According to r2SCAN on HSE06 geometries, Fe replacing Y in cubic yttrium(III) oxide (space group Ia-3, No. 206) (charge +2, spin 3/2, on the Y site with 6 O at a mean 2.28 Å, about S6 symmetry, nucleus: Fe with 6 O at 1.94 Å, part of the defect and with the most spin) (remark: transition-metal guests' couplings missed their lab check; the orbital term is left out, and may be large) has an isotropic ⁵⁷Fe hyperfine coupling a of -12.2 MHz and an axial ⁵⁷Fe hyperfine coupling b (A∥ = a + 2b) of 0.43 MHz.

At the PBEsol level, the band of the symmetric N-H stretch of NH2 bonded to Hf (one mode per cell) at the reacting site before the step N-Hf(NH2)(NMe2)2* + NH3 → N-Hf(NH2)2(NMe2)* + HNMe2 (earlier: Hf(NMe2)4 binds at N-H and loses NMe2 as HNMe2, then NH3 replaces the grafted group's NMe2 with NH2, releasing HNMe2) on β-Si<sub>3</sub>N<sub>4</sub>(0001) (NH<sub>2</sub>: 6.0 nm⁻², NH: 6.0 nm⁻²) (cell area 1.5 nm²) (remark: not checked against measurements) shows an infrared intensity (per cell, field normal to the surface) of 2.0 km/mol.

According to PBEsol, the band of the Si-O stretch of OH bonded to Si (mixed with the motion of the slab's own bonds; the higher in wavenumber of 2 such; one mode per cell) at the reacting site after the step Mg-O-H* + HfCl4 → Mg-O-HfCl3* + HCl (earlier: MgCp2 binds at O-H and loses Cp as CpH, then H2O replaces the grafted group's Cp with OH, releasing CpH) on alpha-cristobalite SiO<sub>2</sub> (101) surface carrying 4.9 × 10¹⁴ single silanols/cm² (cell area 1.6 nm²) (remark: not checked against measurements; the product may have lower forms) has an infrared intensity (per cell, field normal to the surface) of 10 km/mol.

According to transition-state theory with Eckart tunneling on r2SCAN-D4//ωB97X-D3(BJ) (ωB97X-V for some structures), MoOF<sub>4</sub> + SiH<sub>2</sub>Cl<sub>2</sub> → MoO(SiHCl<sub>2</sub>)F<sub>3</sub> + HF (silylation, gas phase) (remark: not checked against measurements) has a log10 of the rate constant in cm³ molecule⁻¹ s⁻¹ (100 °C, high-pressure limit) of -39.2, a log10 of the rate constant in cm³ molecule⁻¹ s⁻¹ (200 °C, high-pressure limit) of -34.0, a log10 of the rate constant in cm³ molecule⁻¹ s⁻¹ (300 °C, high-pressure limit) of -30.5 and a log10 of the rate constant in cm³ molecule⁻¹ s⁻¹ (400 °C, high-pressure limit) of -28.0.

According to HSE06, a dangling bond of N3≡Ga• type near the SiO<sub>2</sub> interface with both polar faces of GaN (0.7 Å into the GaN from interface 1, the Ga face, (0001), of GaN against SiO2, total charge 0, reaction: among the atoms of Ga-H + NH3, a step that breaks Ga-H and N-H and forms Ga-N and H-H) (remark: one path at one site in one model; not checked against measurements) has an energy of the initial state relative to the neutral passivated site alone and NH3 in the gas of -1.34 eV and an energy of the final state relative to the neutral passivated site alone and NH3 in the gas of -0.07 eV.

At the B3LYP-D4/C-PCM level, the second intermediate in the aqueous cleavage of the Ga-As bond of Ga(OH)2(H2O)-AsH2 (a cluster model of GaAs) by HBr (3 further explicit waters, etchant at 1 mol/L, its parts already together, a path on which the metal first binds the new group; at this point: with the bond whole and a new group other than water on the metal) shows a Ga-As distance (bond to the leaving group) of 2.793 Å and an angle between the new bond and the bond to the leaving group of 92 degrees.

According to HSE06, a V_O–2F complex near the a-Al<sub>2</sub>O<sub>3</sub>/β-Ga<sub>2</sub>O<sub>3</sub>(-201) interface (interface 1, 1.1 Å deep in β-Ga<sub>2</sub>O<sub>3</sub>) (remark: one site in one model; includes a wider rearrangement of the stack; involves a charge at which the stack's own anions bond to each other; this method missed its lab check) has a transition level above valence band of β-Ga2O3 (+2/0) of 2.15 eV.

According to optB88-vdW//rev-vdW-DF2, the reaction Si2Cl6* → SiCl2SiCl3* + Cl* on Si-terminated IrSi(011) (axes b < a < c) precovered with 7.6 Cl per nm² (surface cell area 1.57 nm²) (remark: the same calculation in rev-vdW-DF2 missed its lab check on clean surfaces' barriers; the layer rearranges into a higher form than its reference, and a lower one may exist) has an activation barrier from the adsorbed reactant of 2.61 eV, an energy of the transition state relative to the gas-phase reactant of 2.00 eV and an energy of the transition state less that on the clean surface, both relative to the gas of 2.01 eV.

At the HSE06//r2SCAN+rVV10 level, H-passivated 4H-SiC(000-1), one H on each outermost C, after 4.1 HF per nm² have been taken up (0.98 nm² surface cell) (remark: a rebuilt layer, which a real surface needn't reach; on the hexagonally stacked one of this polytype's two terraces; r2SCAN+rVV10 missed its lab check on level shifts) shows a shift of the vacuum level from the unmodified surface (against the potential deep in the slab) of 1.33 eV.

At the BEEF-vdW on rescaled rev-vdW-DF2 geometries level, Ir in place of one Si atom in the top plane of the Si-terminated tetragonal MoSi2(112) surface (Ir relaxes off the site) (remark: the same calculation in rev-vdW-DF2 missed its lab check on pure metals; a whole plane shifted sideways, so it may depend on the slab's size) shows a substitution energy (Ir taken from solid Ir, Si returned to solid Si) of 1.03 eV and a segregation energy (from the like site 4.4 Å deep, negative if this site is favored) of -1.60 eV.

At the DLPNO-CCSD(T)/CBS//B3LYP-D4 plus ωB97M-V/SMD solvation level, aqueous-phase Si–H scission by HF<sub>2</sub>⁻ in the SiH(SiH<sub>3</sub>)(OH)-H cluster model of Si (3 added explicit waters, c(etchant) = 1 mol/L, along the associative path) (remark: this method missed its lab check; the change with temperature is unreliable) shows a log10 of the Eyring rate per bond in s⁻¹ (80 °C, 1 mol/L of etchant) of 2.3.

According to LC-ωPBE-D3(BJ)/SMD//B3LYP-D4, Si(NH<sub>2</sub>)<sub>2</sub>F-N(SiH<sub>3</sub>)<sub>2</sub> + HO<sub>2</sub>⁻ (O-O intact) in aqueous solution, Si-N bond cleavage (silicon nitride cluster model) (3 added explicit waters, c(etchant) = 1 mol/L, along the associative path) (remark: this method missed its lab check) has a Gibbs energy of the third intermediate relative to the separated reactants (adduct, 25 °C) of -34.5 kJ/mol, a Gibbs energy of the fourth transition state relative to the separated reactants (H transfer, 25 °C) of -14.3 kJ/mol, a Gibbs energy of the fourth intermediate relative to the separated reactants (adduct, 25 °C) of -11.1 kJ/mol, a Gibbs energy of the fifth transition state relative to the separated reactants (Si-N breaks and H transfer, 25 °C) of 44.6 kJ/mol and a Gibbs energy of the product complex relative to the separated reactants (25 °C) of -25.9 kJ/mol.

According to optB86b-vdW on r2SCAN geometries, Sn solute in niobium mononitride (space group P-6m2, No. 187) (Δμ<sub>i</sub> ≤ 0 and vacancy E<sub>f</sub> ≥ 0 as the only bounds on the rich limits, no limits from other compounds) (remark: not checked against measurements) has an equilibrium activation energy of diffusion as an interstitial, from its most stable site (Nb-rich) of 11.84 eV and an equilibrium activation energy of diffusion as an interstitial, from its most stable site (N-rich) of 14.51 eV.

According to HSE06, the vacancy–Si complex (V<sub>O</sub>–Si<sub>Hf</sub>) in hafnon (hafnium orthosilicate) (charge +1, spin 1/2, about Cs symmetry, nucleus: Si with 3 O at 1.62 to 1.63 Å, with the most spin) (remark: this charge is never the stable one; the isotropic part lacks core polarization) has a principal ²⁹Si hyperfine value (smallest in size) of -668 MHz, a principal ²⁹Si hyperfine value (middle in size) of -669 MHz and a principal ²⁹Si hyperfine value (largest in size) of -816 MHz.

According to r2SCAN with HSE06 band edges, B on S's site in zinc-blende ZnS (space group F-43m) (in the growth that favours it most, with chemical potentials relative to the elements of -0.04 eV for B and -1.97 eV for S) (remark: not checked against measurements) has a formation energy with Fermi level at valence band top (charge +3) of 1.12 eV, a formation energy with Fermi level at valence band top (charge +2) of 2.31 eV, a formation energy with Fermi level at valence band top (charge 0) of 4.23 eV, a formation energy with Fermi level at valence band top (charge -1) of 5.88 eV and a formation energy with Fermi level at valence band top (charge -2) of 8.45 eV.

At the r2SCAN+rVV10 level, polar orthorhombic (Pca21) Hf<sub>0.75</sub>Zr<sub>0.25</sub>O<sub>2</sub> with Si on 3.12% of the cation sites (0 GPa, one Hf<sub>23</sub>Zr<sub>8</sub>SiO<sub>64</sub> quasirandom supercell, spatially uniform +P to −P switching, tetragonal pathway) (remark: this method missed its lab check; the tetragonal structure is distorted; real films switch at far lower fields) shows an intrinsic coercive field from the path's steepest slope (forward) of 10.8 MV/cm and an intrinsic coercive field from the path's steepest slope (backward) of 9.4 MV/cm.